Simulation summary

BaPdPtIn5 [Imm2]
functional: DFT-r2SCAN
V$_{zz}$(Pt): 2.84 ×10²¹ V/m²
platinum electric field gradient (EFG) asymmetry parameter: 0.17

Sc4Co2Pt [R-3m]
functional: DFT-r2SCAN
V$_{zz}$(Pt): -3.44 ×10²¹ V/m²
platinum electric field gradient (EFG) asymmetry parameter: 0.60

MnAuZn3 [Cmcm]
functional: DFT-r2SCAN
V$_{zz}$(Au): 7.66 ×10²¹ V/m²
gold electric field gradient (EFG) asymmetry parameter: 0.09

MnNa$_2$O$_6$Os [I4/m]
functional: r²SCAN+U
V$_{zz}$(Mn): -1.69 ×10²¹ V/m²

Ba$_3$IrO$_9$Rh$_2$ [R$\bar{3}$m]
functional: DFT-r2SCAN
V$_{zz}$(Ir): 35.4 ×10²¹ V/m²
iridium electric field gradient (EFG) asymmetry parameter: 0.00
magnitude of the Ir quadrupole coupling constant: 698 MHz
highest nuclear quadrupole resonance frequency of iridium: 349 MHz

C$_2$GaIrV$_4$ [P$\bar{6}$m2]
functional: DFT-r2SCAN
V$_{zz}$(Ir): -17.9 ×10²¹ V/m²
iridium electric field gradient (EFG) asymmetry parameter: 0.00
magnitude of the Ir quadrupole coupling constant: 353 MHz
highest nuclear quadrupole resonance frequency of iridium: 176 MHz

Br$_4$F$_2$OsRb$_2$ [C2/m]
functional: r²SCAN+rVV10
V$_{zz}$(Os): 19.5 ×10²¹ V/m²
osmium electric field gradient (EFG) asymmetry parameter: 0.01

AuSn3Se2 [I4/mmm]
functional: r²SCAN+rVV10
V$_{zz}$(Au): -6.20 ×10²¹ V/m²
gold electric field gradient (EFG) asymmetry parameter: 0.00
magnitude of the Au quadrupole coupling constant: 82.0 MHz
highest nuclear quadrupole resonance frequency of gold: 41.0 MHz

BaCaPt$_4$ [F$\bar{4}$3m]
functional: DFT-r2SCAN
V$_{zz}$(Pt): -27.2 ×10²¹ V/m²
platinum electric field gradient (EFG) asymmetry parameter: 0.00

Hg$_2$S$_2$SeTl$_6$ [C2/m]
functional: r²SCAN+rVV10
V$_{zz}$(Hg): 4.74 ×10²¹ V/m²
mercury electric field gradient (EFG) asymmetry parameter: 0.55
magnitude of the Hg quadrupole coupling constant: 44.3 MHz
highest nuclear quadrupole resonance frequency of mercury: 23.3 MHz

Au$_3$CuIn$_3$Pd$_2$ [P$\bar{6}$2m]
functional: DFT-r2SCAN
V$_{zz}$(Au): 3.77 ×10²¹ V/m²
gold electric field gradient (EFG) asymmetry parameter: 0.03

AuGaMn$_4$N$_2$ [P$\bar{6}$m2]
functional: DFT-r2SCAN
V$_{zz}$(Au): -7.86 ×10²¹ V/m²
gold electric field gradient (EFG) asymmetry parameter: 0.78
magnitude of the Au quadrupole coupling constant: 104 MHz
highest nuclear quadrupole resonance frequency of gold: 57.1 MHz

LaAuAl [Pnma]
functional: DFT-r2SCAN
V$_{zz}$(Au): 8.72 ×10²¹ V/m²
gold electric field gradient (EFG) asymmetry parameter: 0.70

Au$_2$Ba$_3$Sb$_4$Zn$_2$ [P$\bar{3}$m1]
functional: r²SCAN+rVV10
V$_{zz}$(Au): 44.9 ×10²¹ V/m²
gold electric field gradient (EFG) asymmetry parameter: 0.00
magnitude of the Au quadrupole coupling constant: 594 MHz
highest nuclear quadrupole resonance frequency of gold: 297 MHz

CmIrH$_6$ [R$\bar{3}$m]
functional: DFT-r2SCAN
V$_{zz}$(Ir): -1.34 ×10²¹ V/m²
iridium electric field gradient (EFG) asymmetry parameter: 0.01
magnitude of the Ir quadrupole coupling constant: 26.5 MHz
highest nuclear quadrupole resonance frequency of iridium: 13.2 MHz

BaGe$_2$PdPt [I$\bar{4}$m2]
functional: DFT-r2SCAN
V$_{zz}$(Pt): 7.29 ×10²¹ V/m²
platinum electric field gradient (EFG) asymmetry parameter: 0.00